Calculated properties

| Compound | Space group | Theory | Orbital moment of the most magnetic atom in r2SCAN [μB] |
|---|---|---|---|
| MnBi | P4/mmm | r²SCAN with spin-orbit coupling in second variation | 0.042 |
| FeNi2 | Immm | r²SCAN with spin-orbit coupling in second variation | 0.050 |
| WFe2 Laves phase | - | r²SCAN with spin-orbit coupling in second variation | 0.048 |